4H-SiC (P63mc), interstitial Rh, 4H polytype, charge +1, spin 1, about C3v symmetry, nucleus: Si with 4 C at 1.88 to 1.89 Å, 3.78 Å from the atom with the most spin, mean of 3 alike | r²SCAN on HSE06 geometries (remark: the ground state is unsure; the isotropic part lacks core polarization) | isotropic ²⁹Si hyperfine coupling a -13.0 MHz | axial ²⁹Si hyperfine coupling b (A∥ = a + 2b) -1.17 MHz